Within EV93, the neutral point defect Sn_Nb (14-fold site) in Sn₃Nb₄ (I4/mmm, #139) (periodic cell with 35 atoms) is found to have an average DOS within approximately ±0.4 eV of the Fermi level of 0.542 states/eV per atom.
CuGd₂O₄ (I4/mmm, #139) was studied in r2SCAN, where its average DOS within approximately ±0.4 eV of the Fermi level equals 0.114 states/eV per atom, its spin polarisation near the Fermi level equals 4.01 % and its max. atomic spin moment m_s equals 6.911 μ_B.
The point defect Sn_Al (5-fold site) in Al₃In₅Ba₂ (C222, #21) (sublattice concentration 1/9) was studied in SG4, where its average DOS within approximately ±0.4 eV of the Fermi level equals 0.334 states/eV per atom.
The neutral point defect In_Au in InCu₂Au (I-4m2, #119) (periodic cell with 36 atoms) was studied in optPBE-vdW, where its average DOS within approximately ±0.4 eV of the Fermi level equals 0.260 states/eV per atom.
The point defect Pd_Mg in spinel VMg₂O₄ (sublattice concentration 1/16) was studied in r2SCAN+rVV10 (remark: doubtful: the run may have ended in a false, metastable or unconverged electronic or spin state), where its average DOS within approximately ±0.4 eV of the Fermi level equals 0.242 states/eV per atom.
Ni₂Ti₃Si₄ (C2/m, #12) was studied in LDA, where its average DOS within approximately ±0.4 eV of the Fermi level equals 0.533 states/eV per atom.
A neutral O interstitial in Ir4Zn3Si (I4/mmm) (32-atom cell) was studied in LDA, where its average DOS within approximately ±0.4 eV of the Fermi level equals 0.347 states/eV per atom.
Within PBEsol, the neutral point defect Va_Ti (site 2 of 2) in VTi₂ZrN₄ (F222, #22) (periodic cell with 32 atoms) is found to have an average DOS within approximately ±0.4 eV of the Fermi level of 0.454 states/eV per atom, a net μ_spin per cell of 0.089 μ_B and a max. atomic spin moment m_s of 1.010 μ_B.
Within r2SCAN, the neutral point defect Cuᵢ in Cu₂Pt₂Y (I4/mmm, #139) (periodic cell with 25 atoms) is found to have an average DOS within approximately ±0.4 eV of the Fermi level of 0.352 states/eV per atom.
Within PBEsol, the point defect Hf_Ta in Al₃CoTa₂ (R-3m, #166) (sublattice concentration 1/8) is found to have an average DOS within approximately ±0.4 eV of the Fermi level of 0.775 states/eV per atom.
Within HSE06, a neutral C interstitial in LaAg8Zn4 (C2/m) (26-atom cell) is found to have an average DOS within approximately ±0.4 eV of the Fermi level of 0.300 states/eV per atom.
The point defect Sn_Zn (next to 8 Mg and 4 Zn) in Zn₃Mg₅ (C2/m, #12) (sublattice concentration 1/12) was studied in HSE06, where its average DOS within approximately ±0.4 eV of the Fermi level equals 0.311 states/eV per atom.
L12 AlFe₃ was studied in HSE06, where its average DOS within approximately ±0.4 eV of the Fermi level equals 0.459 states/eV per atom, its spin polarisation near the Fermi level equals -41.65 % and its max. atomic spin moment m_s equals 3.000 μ_B. As measured, AlFe3 (Fm-3m) has an ordered moment of 1.46 μB (for Fe, Fe II site, average).
The neutral point defect Co_Sn in SnCoFe₂N (P4/mmm, #123) (periodic cell with 30 atoms) was studied in SOGGA11, where its average DOS within approximately ±0.4 eV of the Fermi level equals 0.965 states/eV per atom, its spin polarisation near the Fermi level equals -18.34 %, its net μ_spin per cell equals 23.67 μ_B and its max. atomic spin moment m_s equals 1.921 μ_B.
The neutral point defect Si_Mn in VMnYSi₂ (I-4m2, #119) (periodic cell with 25 atoms) was studied in PBEsol (remark: doubtful), where its average DOS within approximately ±0.4 eV of the Fermi level equals 0.658 states/eV per atom, its spin polarisation near the Fermi level equals 5.80 %, its net μ_spin per cell equals 3.966 μ_B and its max. atomic spin moment m_s equals 1.630 μ_B.
The point defect Zn_Cu in CuNi₃CaB (P6/mmm, #191) (sublattice concentration 1/6) was studied in PBEsol, where its average DOS within approximately ±0.4 eV of the Fermi level equals 0.380 states/eV per atom.
In₈SiGe₃O₄ (C2, #5) was studied in r2SCAN (remark: doubtful: the average over energy may be far from the value at the Fermi level itself, and can even change the other way), where its average DOS within approximately ±0.4 eV of the Fermi level equals 0.123 states/eV per atom.
Within r2SCAN, the point defect Zr_Y (site 2 of 3) in Y₅Ge₂O₁₂ (C2/m, #12) (sublattice concentration 1/10) is found to have an average DOS within approximately ±0.4 eV of the Fermi level of 0.568 states/eV per atom.
Within HSE06+D3(BJ), Ta₂Hf₂TeSe (Imma, #74) is found to have an average DOS within approximately ±0.4 eV of the Fermi level of 0.454 states/eV per atom and a formation energy referenced to the P4/nmm phases of HfTaSe and HfTaTe of 17.35 meV/atom.
Within r2SCAN, La₆AsP₂Te₃ (P-1, #2) is found to have an average DOS within approximately ±0.4 eV of the Fermi level of 0.411 states/eV per atom.
Within HSE06, the point defect Ni_Si (9-fold site) in Ta₅Si₃ (Fmmm, #69) (sublattice concentration 1/12) is found to have an average DOS within approximately ±0.4 eV of the Fermi level of 0.224 states/eV per atom.
Within r2SCAN, Zn₃Cu₂Y (P6/mmm, #191) is found to have an average DOS within approximately ±0.4 eV of the Fermi level of 0.437 states/eV per atom.
Within SOGGA, Co15ReFe16 (Fm-3m) is found to have an average DOS within approximately ±0.4 eV of the Fermi level of 0.917 states/eV per atom, a spin polarisation near the Fermi level of -54.91 % and a max. atomic spin moment m_s of 2.811 μ_B.
A neutral Sr vacancy (9-fold site) in BaSr3Pd (I4mm) (25-atom cell) was studied in r2SCAN, where its average DOS within approximately ±0.4 eV of the Fermi level equals 0.790 states/eV per atom.
In substituting for Ge (next to 1 Ge and 3 Sn) in Sn5Ge5Si2 (Pm) (1 in 10) was studied in PBEsol, where its average DOS within approximately ±0.4 eV of the Fermi level equals 0.164 states/eV per atom.
Within v2-sregTM, the neutral point defect Al_Ni (13-fold site) in Al₂Ni₂PtRu (P4mm, #99) (periodic cell with 24 atoms) is found to have an average DOS within approximately ±0.4 eV of the Fermi level of 0.764 states/eV per atom.
Within HSEsol, Ni5PbAs (P4/mmm) is found to have an average DOS within approximately ±0.4 eV of the Fermi level of 0.379 states/eV per atom.
Within HSE06, the point defect Ge_Al in Al₃Fe₂Si (Fd-3m, #227) (sublattice concentration 1/12) is found to have an average DOS within approximately ±0.4 eV of the Fermi level of 0.282 states/eV per atom.
Within PBEsol, BaCu4P2 (R-3m) is found to have an average DOS within approximately ±0.4 eV of the Fermi level of 0.280 states/eV per atom.
Within r2SCAN, Bi₄Sc₄Te₃Se (I4mm, #107) is found to have an average DOS within approximately ±0.4 eV of the Fermi level of 0.310 states/eV per atom.
The point defect Hf_Zr (13-fold site) in ZnZr₆N (P-1, #2) (sublattice concentration 1/18) was studied in optB88-vdW, where its average DOS within approximately ±0.4 eV of the Fermi level equals 0.857 states/eV per atom.
A neutral P-on-Al antisite in Ga3AlP2Sb2 (P3m1) (32-atom cell) was studied in HSEsol, where its average DOS within approximately ±0.4 eV of the Fermi level equals 0.151 states/eV per atom.